compound  space group  case  functional  remark  result
zinc-blende ZnS  F-43m  hafnium substituting for zinc (HfZn)  HSE06  spin-orbit coupling matters here, and is left out; less sure for a partly filled d or f shell; the host's gap may be too narrow  (2+/+) CTL above the VBM 2.14 eV; (2+/+) CTL below the CBM 1.24 eV; (+/0) CTL above the VBM 3.09 eV; (+/0) CTL below the CBM 0.29 eV
zircon-type ZrSiO$_{4}$  -  copper substituting for zirconium (CuZr)  DD-RSH-CAM  less sure for a partly filled d or f shell; this method missed its lab check  (+/2−) CTL above the VBM 2.01 eV; (+/2−) CTL below the CBM 5.99 eV; (2−/3−) CTL above the VBM 6.80 eV; (2−/3−) CTL below the CBM 1.20 eV